Computed values

RPBE + transition-state theory with r2SCAN vibrations gives the Si vacancy on Si-terminated MnP-type IrSi(011) (ideal cut, lowest-energy termination) (remark: the same calculation in r2SCAN missed its lab check on pure metals' adatoms; the perfect crystal would probably distort at 0 K; a lower path may exist; the crystal distorts easily, so it may depend on the cell; may not be converged with the cell's size) a log10 surface mass diffusivity δD [cm³/s], stoichiometric crystal, [100] direction, 100 °C of -53.3, a log10 surface mass diffusivity δD [cm³/s], stoichiometric crystal, [100] direction, 300 °C of -37.5 and a log10 surface mass diffusivity δD [cm³/s], stoichiometric crystal, [100] direction, 400 °C of -33.1. PBEsol + transition-state theory with r2SCAN vibrations predicts that the Si vacancy on Si-terminated fluorite NiSi2(111) (without reconstruction, thermodynamically most stable termination) (remark: the same calculation in r2SCAN missed its lab check on pure metals' adatoms; which defect holds an off-stoichiometry is unsure; this ideal face wouldn't be stable in equilibrium) has a lg(δD) for surface mass transport, δD in cm³/s, T = 100 °C, stoichiometric crystal of -33.9, a lg(δD) for surface mass transport, δD in cm³/s, T = 300 °C, stoichiometric crystal of -25.4 and a lg(δD) for surface mass transport, δD in cm³/s, T = 400 °C, stoichiometric crystal of -23.0.